First-principles data

Compound & Symmetry & System & Functional & Result \\
\hline
trigonal Co1 Ni2 Si4 Ti2 & P3m1 & - & r2SCAN+rVV10 & volume 13.7 Å3/atom \\
triclinic Al2 As1 Ga2 N3 & P1 & - & DFT (r2SCAN) & unit cell dimension a 3.328 Å; lattice constant b 5.878 Å; lattice parameter c 11.41 Å \\
A15 Cr3Rh & - & - & vdW-DF-cx & DOS near EF (about ±0.4 eV) 1.407 states/eV per atom \\
tetragonal Hf2 N4 Ti1 Zr1 & P4/mmm & C_{N} defect (next to 4 Hf and 2 Zr), 1 in every 16 substituted & r2SCAN+rVV10 & energy of substitution 1.53 eV \\